First-principles data

compound, space group, functional, net magnetic moment μ [μB/atom]
rhombohedral F6 Mg1 Ni1 Rb2, R-3m, DFT (r2SCAN), 0.20